SevenNet-0 (machine-learned potential) predicts that MgAs₂O₆ (P3̄1m, no. 162) has a formation energy of -1.63 eV per atom.